## Ni3GeSi2 (Pmm2), +2.25% shear strain between [001] and [100]
DFT (PBEsol) results
density of states within about 0.4 eV of the Fermi energy: 0.299 states/eV per atom
strain-induced change in total energy: 2.127 meV atom⁻¹
shear stress: 2.535 GPa

## AlIn₅N₄As₂ (P3m1)
HSE06 hybrid DFT results
density of states within about 0.4 eV of the Fermi energy: 0.090 states/eV per atom

## Sn₄Pt₅Ag₃Zr₄ (P-43m)
DFT-LDA results
density of states within about 0.4 eV of the Fermi energy: 0.427 states/eV per atom

## Ti3Ni4Ge4 (Immm), +0.5% biaxial strain in the (001) plane
r2SCAN meta-GGA results
density of states within about 0.4 eV of the Fermi energy: 0.553 states/eV per atom
strain-induced change in total energy: 0.572 meV atom⁻¹
mean biaxial stress (tension positive): 1.605 GPa

## Sn2Cr3S8 (C2/m)
r2SCAN meta-GGA results
density of states within about 0.4 eV of the Fermi energy: 0.207 states/eV per atom
spin polarization P close to the Fermi level: -7.79 %
maximum local spin moment: 2.884 Bohr magnetons

## Co₂MoTi₃Si₂Ge (Pm)
HSE12 results
density of states within about 0.4 eV of the Fermi energy: 0.300 states/eV per atom

## FeBaO₂H (P4/mmm), spins 120° spiral
DFT (PBEsol) results
density of states within about 0.4 eV of the Fermi energy: 0.361 states/eV per atom
maximum local spin moment: 2.638 Bohr magnetons

## Mn₂YC₂ (I4/mmm), spins alternating (110) planes
PBEsol+SOC results
density of states within about 0.4 eV of the Fermi energy: 0.893 states/eV per atom
maximum local spin moment: 0.000 Bohr magnetons
ΔE vs. FM start: 11.18 meV per Mn atom

## GaCoGe (Pnma)
DFT-LDA results
density of states within about 0.4 eV of the Fermi energy: 0.598 states/eV per atom

## Ni₂CoWMoSi₄ (C2), C2 order with 100% unlike pairs
HSE06 hybrid DFT results
density of states within about 0.4 eV of the Fermi energy: 0.309 states/eV per atom

## Ni₃CuAg₆Ru₆ (Fmm2), +2.25% shear strain between [001] and [100]
DFT (PBEsol) results
density of states within about 0.4 eV of the Fermi energy: 1.040 states/eV per atom
strain-induced change in total energy: 1.242 meV atom⁻¹
shear stress: 1.260 GPa

## CoAl₇MoRu₂ (Cm)
vdW-DF-C09 results
density of states within about 0.4 eV of the Fermi energy: 0.543 states/eV per atom
spin polarization P close to the Fermi level: -31.18 %
maximum local spin moment: 1.102 Bohr magnetons

## WNbSeTe3 (P3m1)
r²SCAN+rVV10 results
density of states within about 0.4 eV of the Fermi energy: 0.460 states/eV per atom

## Pb₃SnAl₂Fe₆ (Imm2), at 9 GPa
DFT (PBEsol) results
density of states within about 0.4 eV of the Fermi energy: 0.627 states/eV per atom
spin polarization P close to the Fermi level: -49.99 %
maximum local spin moment: 1.768 Bohr magnetons

## Ni₁₄MoV (Imm2)
r²SCAN+rVV10 results
density of states within about 0.4 eV of the Fermi energy: 1.448 states/eV per atom

## Zr₄S₅Se₂Te (P3m1), at 2 GPa
DFT-LDA results
remark: doubtful: the average over energy may be far from the value at the Fermi level itself, and can even change the other way
density of states within about 0.4 eV of the Fermi energy: 0.486 states/eV per atom

## HfV2SnS8 (P2/m), on the lattice of TiV2SnS8
optB86b-vdW results
density of states within about 0.4 eV of the Fermi energy: 0.521 states/eV per atom
spin polarization P close to the Fermi level: 62.96 %
maximum local spin moment: 1.064 Bohr magnetons

## CoVGe (Pnma), +2% biaxial strain in the (100) plane, other dimensions held
DFT (PBEsol) results
density of states within about 0.4 eV of the Fermi energy: 1.014 states/eV per atom
strain-induced change in total energy: 14.59 meV atom⁻¹
mean biaxial stress (tension positive): 9.036 GPa

## GaCuHf (Pnma)
DFT (PBEsol) results
density of states within about 0.4 eV of the Fermi energy: 0.611 states/eV per atom

## WReS₃Se (P3m1)
LAK results
density of states within about 0.4 eV of the Fermi energy: 0.227 states/eV per atom
spin polarization P close to the Fermi level: 84.50 %
maximum local spin moment: 1.122 Bohr magnetons

## Sn3S2Se2Te2 (P3m1), P3m1 order with 33% unlike pairs
HSE06+D3(BJ) results
density of states within about 0.4 eV of the Fermi energy: 0.156 states/eV per atom

## Ti2V4MoWSi4 (Cm)
r2SCAN meta-GGA results
density of states within about 0.4 eV of the Fermi energy: 0.666 states/eV per atom

## Au₉CuAg₂ (C2/m)
HSE06 hybrid DFT results
density of states within about 0.4 eV of the Fermi energy: 0.226 states/eV per atom

## Au₃CuNi₂Pt₆Ir₄ (P1), on the lattice of Co4Pt6Ni2CuAu3
HISS results
density of states within about 0.4 eV of the Fermi energy: 0.602 states/eV per atom